First-principles data

When Ho2OsB6 (Pbam) is calculated with r2SCAN, the density of states at the Fermi level with spin-orbit coupling is 0.07 per eV per atom.

We ran r2SCAN on HgCs3F6 (P21/c) and found that its n(Cs 5p) per atom summed over filled states is 5.9, its centre of gravity of the occupied Cs 5p states with respect to the top of the valence band is -5.90 eV, its n(Hg 5d) per atom summed over filled states is 9.5, its centre of gravity of the occupied Hg 5d states with respect to the top of the valence band is -5.11 eV, its n(F 2p) per atom summed over filled states is 5.7 and its centre of gravity of the occupied F 2p states with respect to the top of the valence band is -2.14 eV.

We ran r2SCAN on Sn3IrRh2Sc3 (P-62m) and found that its n(Sn 5s) per atom summed over filled states is 1.4, its EF-referenced center of mass of the occupied Sn 5s partial DOS is -7.97 eV, its n(Sn 5p) per atom summed over filled states is 2.9 and its EF-referenced center of mass of the occupied Sn 5p partial DOS is -3.15 eV.

We ran r2SCAN on Ru5CoTa2B2 (P4/mbm) and found that its calculated bandgap is 0.00 eV.